Computed values

Within DFT (LDA), As substituting for Se (site 4 of 6) in a sheet of PdZrWSe6 (1 in 18) (remark: doubtful: it includes the strain energy of another functional's geometry) is found to have a ΔE$_{sub}$ of 0.72 eV.
The (001) face of orthorhombic FeCo$_6$Ni$_5$ in Immm, No. 71 (film 10.3 angstroms in thickness) was studied in DFT-r2SCAN, where its mean density of states in a window of roughly ±0.2 eV centred on E$_F$ equals 0.824 states/eV per atom, its near-E$_F$ spin polarization equals -71.92 % and its highest spin magnetic moment among all atomic sites equals 2.992 Bohr magnetons.
A neutral Hg vacancy (next to 4 Te) in Cd3Hg3SeTe5 in P1 (24-atom cell) was studied in TASK, where its theoretical widest gap in the density of states around E$_F$ equals 0.845 eV and its theoretical energy gap between occupied and unoccupied states equals 0.000 eV.
Y$_{Ta}$ (site 2 of 2) in 4H(b)-tantalum diselenide (1 of 12 replaced) was studied in r2SCAN+rVV10, where its ΔE$_{sub}$ equals -0.97 eV.
The (11-20) surface of ScTlGeCl6 in P312 (6.7 Å film) was studied in HSEsol, where its theoretical minimum direct band gap equals 4.633 eV.
The (010) face of monoclinic In$_2$GaP$_2$Sb in Cm, No. 8 (film 4.2 angstroms in thickness) was studied in DFT-HSE06, where its E$_{vac}$ − E$_{CBM}$ equals 3.36 eV.
Within PET-OMat-S (machine-learned potential), orthorhombic GdCoPb$_3$ in Fmm2, No. 42 is found to have an atomic volume of 26.4 Å3/atom.
Within DFT-r2SCAN, tetragonal Cs$_2$LiAgCl$_4$ in P4mm, No. 99 is found to have a formation enthalpy of -1.81 eV per atom.
A slab cut parallel to the (101) plane of Ti$_2$Ni (parent-cubic {310} orientation, thickness of about 14 Å, with replacement of the outermost titanium by zirconium) was studied in DFT-PBEsol, where its mean density of states in a window of roughly ±0.2 eV centred on E$_F$ equals 0.919 states/eV per atom.
The (010) face of orthorhombic La$_6$ZnIn$_5$ in Cmmm, No. 65 (film 16.4 angstroms in thickness) was studied in DFT-r2SCAN (remark: doubtful: the cells may differ in a second way, such as a distortion that only some of them made, so their differences needn't come from the stated change), where its WF equals 3.00 eV.
Zn substituting for Cu in CoCuAl in F-43m (1 in 8) was studied in DFT-r2SCAN (remark: doubtful), where its total magnetic moment per cell equals 12.78 Bohr magnetons.
Within r2SCAN+D3(BJ), the (110) face of monoclinic La$_2$AuP$_2$O in C2/m, No. 12 (film 11.9 angstroms in thickness) is found to have a theoretical E$_{gap}$ of 0.52 eV.
Within DFT-PBEsol, the (001) face of tetragonal Na$_4$UO$_5$ in I4/m, No. 87 (film 6.9 angstroms in thickness) is found to have an E$_{vac}$ − E$_{CBM}$ of 2.19 eV.
P$_{O}$ (site 5 of 6) in triclinic bismuth tetratitanate in P-1, No. 2 (1 of 22 replaced) was studied in DFT-r2SCAN, where its total magnetic moment per cell equals 1 Bohr magnetons and its highest spin magnetic moment among all atomic sites equals 0.203 Bohr magnetons.
The (110) face of monoclinic Pt$_2$ZnSi$_2$ in C2/m, No. 12 (film 16.5 angstroms in thickness) was studied in DFT-PBEsol, where its theoretical E$_{gap}$ equals 0.00 eV.
Within DFT-PBEsol, neutral Pt$_{Ag}$ in orthorhombic PtAu$_4$Ag in Cmmm, No. 65 (supercell of 36 atoms) is found to have a mean density of states in a window of roughly ±0.4 eV centred on E$_F$ of 0.339 states/eV per atom.
Ga substituting for Au in Au4Cu4Ge in I4/mmm (1 in 12) was studied in optB88-vdW, where its mean density of states in a window of roughly ±0.4 eV centred on E$_F$ equals 0.321 states/eV per atom.
The (010) surface plane of double perovskite La2ZnIrO6 (5.7 Å film) was studied in DFT-r2SCAN, where its E$_{vac}$ − E$_{CBM}$ equals 4.23 eV.
rhombohedral V$_2$Te$_3$ in R-3, No. 148 was studied in PET-OMat-S (machine-learned potential) (remark: not the ground state), where its atomic volume equals 25.1 Å3/atom.
Ta$_{Mo}$ (8-fold site) in rhombohedral Mo$_6$Cr$_7$ in R-3m, No. 166 (1 of 24 replaced) was studied in r2SCAN+SOC, where its mean density of states in a window of roughly ±0.4 eV centred on E$_F$ equals 1.027 states/eV per atom.
Nb substituting for Ti in delta′-Ti2N in I41/amd (1 in 20) was studied in DFT-r2SCAN, where its mean density of states in a window of roughly ±0.4 eV centred on E$_F$ equals 0.466 states/eV per atom.
As measured, undoped Gd2O3 (bixbyite, Ia-3) has a band gap of 5.3 eV. Within DFT-HSE06, Ru substituting for Gd (site 1 of 2) in Gd2O3 in Ia-3 (1 in 16) (remark: doubtful) is found to have a theoretical widest gap in the density of states around E$_F$ of 2.474 eV.
Ta$_{Y}$ in hexagonal Mg$_7$Y$_3$Ru in P6$_3$/mmc, No. 194 (1 of 12 replaced) was studied in DFT-PBEsol, where its ΔE$_{sub}$ equals 1.94 eV.
ZrNb11Mo20 in I4/mmm was studied in MS0, where its mean density of states in a window of roughly ±0.4 eV centred on E$_F$ equals 0.588 states/eV per atom.
An Y dopant on a Pr site (Y_Pr) in Ru2PrP2 in I4/mmm (1 in 5) was studied in DFT-PBEsol, where its a equals 4.022 Å, its c-axis length equals 9.620 Å, its ⟨d$_{NN}$⟩ (dopant site, 16-fold coordination) equals 3.108 Å and its relative change in volume per atom equals -0.533 %.
Within DFT-HSE06, tetragonal Ta$_6$WMo in I4/mmm, No. 139 is found to have a theoretical E$_{gap}$ of 0.00 eV.
Within vdW-DF3-opt2, Cl$_{S}$ (6-fold site) in monoclinic La$_3$NOS$_2$ in C2/m, No. 12 (1 of 8 replaced) (remark: doubtful: it includes the strain energy of another functional's geometry) is found to have a ΔE$_{sub}$ of 0.41 eV.
The (100) face of tetragonal magnesium silicide in P4/nmm, No. 129 (film 6.2 angstroms in thickness) was studied in mBEEF (remark: doubtful), where its mean density of states in a window of roughly ±0.2 eV centred on E$_F$ equals 0.606 states/eV per atom.
V substituting for Ti in Ti6Al2N in Fm-3m (1 in 24) was studied in DFT-PBEsol, where its a equals 8.084 Å, its ⟨d$_{NN}$⟩ at the dopant site equals 2.039 Å and its relative change in volume per atom equals -0.736 %.
Within DFT-HSE06, neutral Vac$_{Si}$ (3-fold site) in monoclinic ScCoTiSi$_2$ in C2/m, No. 12 (30 atoms per supercell, pure elements as reference) (remark: doubtful: it includes the strain energy of another functional's geometry) is found to have a defect formation enthalpy ΔH$_f$ of 3.87 eV.
The (110) face of monoclinic Rb$_2$NbF$_2$Br$_4$ in C2/m, No. 12 (film 5.9 angstroms in thickness) was studied in DFT-PBEsol (remark: doubtful: a missing or small moment may come from starting with too little spin, or none), where its mean density of states in a window of roughly ±0.2 eV centred on E$_F$ equals 0.562 states/eV per atom.
Neutral Vac$_{Rh}$ in cubic RhPd$_7$ in Fm-3m, No. 225 (supercell of 32 atoms) was studied in DFT-r2SCAN, where its mean density of states in a window of roughly ±0.4 eV centred on E$_F$ equals 1.698 states/eV per atom.